When monoclinic NbTlO2F2 [Pc] is calculated with r2SCAN+rVV10 (remark: without LO-TO splitting), the highest zone-center phonon frequency is 929 cm-1.
When tetragonal Hf3SiO8 [I-42m] is calculated with r2SCAN (remark: without LO-TO splitting), the highest zone-center phonon frequency is 856 cm-1.
When KLiSn2Te3 [P63/mmc] is calculated with r2SCANh (remark: without LO-TO splitting), the highest zone-center phonon frequency is 370 cm-1.
We ran r2SCAN on orthorhombic CaGeN2 [Pca2_1] (remark: without LO-TO splitting) and found that its highest zone-center phonon frequency is 799 cm-1.
When KNa2PO4 [P-421c] is calculated with r2SCAN (remark: without LO-TO splitting), the highest zone-center phonon frequency is 1076 cm-1.
When triclinic Ti4Mn5O18 [P-1] is calculated with PBEsol+U (remark: without LO-TO splitting), the highest zone-center phonon frequency is 781 cm-1.
We ran r2SCAN on monoclinic Na2CN2 [C2/m] (remark: without LO-TO splitting) and found that its highest zone-center phonon frequency is 2058 cm-1.
When Gd9Ti6NbO28 [R-3m] is calculated with r2SCAN (remark: without LO-TO splitting), the highest zone-center phonon frequency is 796 cm-1.
When monoclinic MoHg2O4 [P2/c] is calculated with r2SCAN+rVV10 (remark: without LO-TO splitting), the highest zone-center phonon frequency is 890 cm-1.
We ran r2SCAN on trigonal AlGa2LaN4 [P3_121] (remark: without LO-TO splitting) and found that its highest zone-center phonon frequency is 768 cm-1.
When monoclinic Ge3SiS8 [P2_1/m] is calculated with r2SCAN+rVV10 (remark: relaxed again to a c axis 7% longer than its try's; without LO-TO splitting), the highest zone-center phonon frequency is 549 cm-1.
We ran r2SCAN+U on triclinic V5Ta3O20 [P1] (remark: without LO-TO splitting) and found that its highest zone-center phonon frequency is 1026 cm-1.